First-principles data

- hexagonal Zr5Sc in P-62m: DFT-r2SCAN frequency of the lowest Γ-point optical mode (negative values denote imaginary frequencies) 100.0 cm⁻¹
- monoclinic Ac2Cs2Se3S in Pm: PET-OMat-S (machine-learned potential) mean atomic volume 38.4 A^3/atom
- monoclinic In6SeS3 in Pm: DFT-r2SCAN DOS near E_F (about ±0.4 eV) 0.184 states/eV per atom, largest normal-mode wavenumber at the simulation cell's Brillouin-zone center 224.9 cm⁻¹, E_mix (ref. In3Se2 and In3S2, both R-3m) 2.926 meV atom⁻¹
- tetragonal GaNi2Co in P4/mmm, uniaxially strained by -3% along [001], zero transverse strain: DFT-HSE06 (remark: doubtful; without LO-TO splitting) maximum zone-center phonon frequency (no LO-TO splitting) 303 cm⁻¹
- hexagonal Hf2N2Se in P63/mmc: DFT (LDA) frequency of the lowest Γ-point optical mode (negative values denote imaginary frequencies) 55.37 cm⁻¹, average electronic part of the relative permittivity 9.899, directionally averaged long-wavelength refractive index 3.146, birefringence (n_e − n_o) 0.106
- Al2CoRh3Ni2 in Fmmm: N12 mean atomic volume 12.3 A^3/atom
- orthorhombic Co2Ca2O5 in Ima2: DFT-r2SCAN (remark: not the ground state) magnetic moment 0.67 μB per atom
- ZrWGe2Si2 in P4mm: revTPSS E_f -0.42 eV per atom